formula  space group  method  result
CsCO$_{3}$  P2$_{1}$/c  r²SCAN  nearest-neighbour C–O distance 1.24 Å; nearest-neighbour Cs–O distance 3.05 Å
CuPtTe4  P2/m  r²SCAN+rVV10  ⟨V$_{Bader}$⟩(Cu) 13.8 Å3; ⟨V$_{Bader}$⟩(Pt) 20.6 Å3; ⟨V$_{Bader}$⟩(Te) 27.8 Å3
CsTi$_{3}$O(PO$_{4}$)(P$_{2}$O$_{7}$)$_{2}$  Cm  r²SCAN shifted to the HSE06 gap  long-wavelength limit of the optical refractive index n$_{∞}$ 1.75; optical dielectric constant 3.05; RI at 589 nm 1.79; Δn (long-wavelength limit) 0.045; birefringence Δn at 589 nm 0.053; Abbe no. 26
Ni3Pd2  R-3m  r²SCAN  elastic constant C$_{11}$ 315 GPa; elastic constant C$_{12}$ 139 GPa; elastic constant C$_{13}$ 112 GPa; elastic constant C$_{33}$ 325 GPa; elastic constant C$_{44}$ 69.5 GPa; elastic constant C$_{14}$ -29.2 GPa
TlAg$_{2}$CrCl$_{8}$  P2/m  r²SCAN+U+rVV10  average Tl Bader charge 1.36 e; average Ag Bader charge 0.68 e; average Cr Bader charge 1.65 e; average Cl Bader charge -0.55 e
IrPtGa$_{2}$  P4/mmm  r²SCAN  real part of the dielectric function at 633 nm -0.96; imaginary part of the dielectric function at 633 nm 12
MFM-300(V) (C$_{16}$H$_{8}$O$_{10}$V$_{2}$)  -  r²SCAN+rVV10  electron DOS mass m$_{de}$ 6.3 m₀; effective conduction band density of states (300 K) 3.9e+20 cm⁻³; energy of the next same-spin conduction band above the lowest conduction band 0.01 eV; hole effective mass 12 m₀; valence band DOS mass 6.4 m₀; N$_{v}$ at 300 K 4.1e+20 cm⁻³
ScHfCo$_{2}$  P4/mmm  r²SCAN  imaginary part of the interband dielectric function at 0.5 eV 19; imaginary part of the interband dielectric function at 0.75 eV 6.1; imaginary part of the interband dielectric function at 1 eV 5.0; imaginary part of the interband dielectric function at 1.25 eV 9.3; imaginary part of the interband dielectric function at 1.5 eV 13; imaginary part of the interband dielectric function at 2 eV 13
Sr$_{2}$CaGa$_{2}$  R$\bar{3}$m  r²SCAN  shear elastic modulus 13.4 GPa; modulus of elasticity in tension 34.8 GPa; ν 0.30; ρ$_{calc}$ 3.86 g/cm^3; bulk modulus (K) 29.4 GPa; universal anisotropy index A^U 1.3
WMnRhIr  Pmmm  r²SCAN  enthalpy of formation -0.22 eV/atom
Cs$_{5}$RbF$_{6}$  C2/m  r²SCAN shifted to the HSE06 gap  energy at which direct absorption first reaches 1 per micrometre 7.66 eV; calculated optical absorption onset relative to E$_{g}$ 0.37 eV; energy at which direct absorption first reaches 10 per micrometre 8.42 eV; direct absorption coefficient at 589 nm 0.00 per μm; ideal solar cell efficiency for a 0.5 μm thick absorber with direct absorption only 0.0 %
MnCuGaAl  Pmmm  r²SCAN  nearest-neighbour Cu–Al distance 2.63 Å; nearest-neighbour Mn–Ga distance 2.63 Å